Computed values

We ran r2SCAN meta-GGA on S1 Sc4 (R-3m) and found that its mean Bader charge (Sc) is 0.41 e and its mean Bader charge (S) is -1.66 e. When Au1 Sn1 Te3 Y1 (P21/m) is calculated with r2SCAN+rVV10, the mean Bader charge (Y) is 1.83 e, the mean Bader charge (Au) is -0.38 e, the mean Bader charge (Sn) is 0.78 e and the mean Bader charge (Te) is -0.74 e. When In1 Mg1 Sn2 (P4/mmm) is calculated with r2SCAN meta-GGA, the mean Bader charge (Mg) is 1.46 e, the mean Bader charge (In) is -0.16 e and the mean Bader charge (Sn) is -0.65 e. When La6 Sb1 Si2 (Immm) is calculated with r2SCAN meta-GGA, the mean Bader charge (La) is 0.84 e, the mean Bader charge (Si) is -1.57 e and the mean Bader charge (Sb) is -1.90 e. We ran r2SCAN meta-GGA on Al1 Ce3 S7 V1 (P63) and found that its mean Bader charge (Ce) is 1.91 e, its mean Bader charge (Al) is 2.35 e, its mean Bader charge (V) is 1.29 e and its mean Bader charge (S) is -1.34 e. When Ra3CoN3 (P63/m) is calculated with r2SCAN meta-GGA, the mean Bader charge (Ra) is 1.28 e, the mean Bader charge (Co) is 0.80 e and the mean Bader charge (N) is -1.52 e. When Co4 Cu3 La1 O12 (Im-3) is calculated with r2SCAN+U, the mean Bader charge (La) is 2.15 e, the mean Bader charge (Cu) is 1.32 e, the mean Bader charge (Co) is 1.57 e and the mean Bader charge (O) is -1.03 e. When Hf2 Mo3 Si4 (P21/c) is calculated with r2SCAN meta-GGA, the mean Bader charge (Hf) is 1.53 e, the mean Bader charge (Mo) is 0.14 e and the mean Bader charge (Si) is -0.87 e. We ran r2SCAN meta-GGA on Al4 Ga3 W2 (C2/m) and found that its mean Bader charge (W) is -1.87 e, its mean Bader charge (Ga) is -0.39 e and its mean Bader charge (Al) is 1.23 e. When Mg3Cu2Al (Fd-3m) is calculated with r2SCAN meta-GGA, the mean Bader charge (Mg) is 1.40 e, the mean Bader charge (Cu) is -2.48 e and the mean Bader charge (Al) is 0.74 e. We ran r2SCAN meta-GGA on Co1 Gd3 (Pnma) and found that its mean Bader charge (Gd) is 0.67 e and its mean Bader charge (Co) is -2.00 e. When C21H14F2OS (P21) is calculated with r2SCAN+rVV10, the mean Bader charge (C) is 0.07 e, the mean Bader charge (H) is 0.07 e, the mean Bader charge (O) is -1.15 e, the mean Bader charge (S) is 0.11 e and the mean Bader charge (F) is -0.70 e.